Computed values

| Crystal | Symmetry | Case | Theory | Result |
|---|---|---|---|---|
| ordered ZnSe0.75S0.25 | P-43m | wavelength: 405, thickness: 500, diameter: 20, bias: 1.2, gap: HSE06, bands: semilocal | a photodiode's simulation (drift-diffusion, with HSE06's gap and AMSET on r2SCAN's bands) | photodiode cut-off frequency 34.79 GHz; QE (λ = 405 nm) 92 %; efficiency-bandwidth product 31.99 GHz; J_sat 8043.5 A/cm² |
| Zn2CdGe3As2P4 | Fdd2 | - | a photodiode's simulation (drift-diffusion, with HSE06's gap and AMSET on r2SCAN's bands) | photodiode cut-off frequency 29.25 GHz; efficiency-bandwidth product 28.99 GHz; J_sat 4164.7 A/cm²; QE (λ = 670 nm) 99 % |